r2SCAN+U+rVV10 gives Fe2O(NO3)4 [Fdd2] a calculated electronic band gap of 2.57 eV.
DFT-HSE06 gives Tb2SiO5 [P21/c] (remark: 4f levels left out) a calculated electronic band gap of 6.48 eV.
r2SCANh gives NbSb31O48 [P1] a calculated electronic band gap of 1.49 eV.
r2SCAN+rVV10 gives RaTaO3 [Pm-3m] a calculated electronic band gap of 0.00 eV.
r2SCANh gives Ca23InPaW7O48 [P1] a calculated electronic band gap of 3.99 eV.
an optimally tuned hybrid with spin-orbit coupling predicts that orthorhombic LaInO3 has a calculated electronic band gap of 4.79 eV.
HSE06+D3 predicts that BeAlAsTe [R3m] has a calculated electronic band gap of 2.23 eV.
DFT-r2SCAN gives Cu2Ge3Te2I4 [P-3m1] a calculated electronic band gap of 0.78 eV.
DFT-HSE06 predicts that V17S32 [C2/m] has a calculated electronic band gap of 0.00 eV.
DFT-HSE06 predicts that ordered Zn2Ge0.75Si0.25O4 [P-4] has a calculated electronic band gap of 4.07 eV.
DFT-r2SCAN gives Bi2O3 [R3] a calculated electronic band gap of 2.52 eV. Measurements on Bi2O3 (phase not stated) find a band gap of 2.8 eV (n-type electrode).
r2SCAN+rVV10 gives Cs7Zn12InSe16 [P1] a calculated electronic band gap of 2.60 eV.